Calculated properties

With r2SCAN, we obtain for CaW15Rh48 [Fmm2] a crystallographic density D_x of 14.21 g/cm3, a signed distance to the hull of all other phases (positive above) of 8 meV atom⁻¹, an E_coh per atom of 6.26 eV per atom and an electronic density of states at the Fermi level N(E_F) of 0.71 per eV per atom.